Calculated properties

Calculations on tetragonal hafnium niobium telluride (Hf5Nb2Te4) [I4mm] with r²SCAN+rVV10 yield a theoretical band gap of 0.00 eV.

Calculations on tetragonal silver manganese tin telluride (Ag2MnSnTe4) [I-42m] with DFT (r2SCAN) yield a magnetic moment of 0.00 μB per atom.

Calculations on trigonal titanium dioxide [P-3m1] with DFT (r2SCAN) yield a formation energy of -3.21 eV per atom. In experiments on TiO2 (phase not stated), the formation enthalpy is -218 kcal/mol, or -3.151 eV/atom (291 K, crystalline).

Calculations on orthorhombic beryllium zirconium nitride (BeZrN2) [Pnma] with HSE06, on the structure from r²SCAN yield an electronic permittivity in HSE06 of 6.87.

Calculations on hexagonal NaSbTe2 [P63mc] with DFT (r2SCAN) yield an electronic permittivity by r2SCAN of 14.19.

With DFT (r2SCAN), we obtain for orthorhombic intermetallic MnRuOs [Amm2] a density of 14.15 g/cm³, an energy above competing phases of 88 meV/atom, a cohesive energy of 5.87 eV/atom and a states at Fermi level of 0.72 per eV per atom.

Calculations on TiAl3-type Pd3In [I4/mmm] with the RPA on formation and cohesion (on PBEsol's orbitals) (remark: from fcc In) yield a formation energy by the RPA of -0.51 eV per atom.

Calculations on ZrPt3 [P63/mmc] with DFT-PBE yield a density of 16.93 g/cm³, an energy above competing phases of 20 meV/atom, a cohesive energy of 6.73 eV/atom and a states at Fermi level of 0.19 per eV per atom.

Calculations on monoclinic ferric oxide [C2/c] with r²SCAN+U+rVV10 yield a density of 4.84 g/cm³ and an energy above competing phases of 57 meV/atom. When Fe2O3 (haematite, R-3c) is measured, the density is 5.2 g/cm³.

With DFT (r2SCAN), we obtain for Na2PtH6 [Fm-3m] a Bader charge of H of -0.29 e.

With DFT (r2SCAN), we obtain for monoclinic Ca2BN5 [C2/m] a density of 2.18 g/cm³, an energy above competing phases of 42 meV/atom and a cohesive energy of 5.13 eV/atom.

With DFT-PBE, we obtain for tetragonal intermetallic TcMnBe2 [P4/nmm] a largest atomic moment of 2.71 μB, a magnetisation of 0.00 T, a size of the spin polarisation at Fermi level of 0.0 % and a lead of parallel spins over the best other order of -63 meV per magnetic atom.